Simulation summary

| Formula | Symmetry | Method | Electronic DOS in a window of about ±0.4 eV centered on the Fermi energy [states/eV per atom] |
|---|---|---|---|
| AgCu2 | I4/mmm, tetragonal | BLYP | 0.288 |